trigonal ordered ZnSe0.5Te0.5 (P3m1), external pressure of 8 GPa / MACE-MPA-0 (machine-learned potential) / lowest optical-branch frequency at the BZ center (negative for an imaginary mode) 38.50 cm-1
Ni3Ag3GaBi (Pmm2) / PET-OMat-S (machine-learned potential) / lowest optical-branch frequency at the BZ center (negative for an imaginary mode) 49.74 cm-1